First-principles data

According to DFT (LDA), TaTiCo4Al4 (space group Cmmm) (remark: doubtful: it includes the strain energy of another functional's geometry) has a mixing enthalpy with respect to I4/mmm TiCo2Al2 and I4/mmm TaCo2Al2 of -6.419 meV atom⁻¹.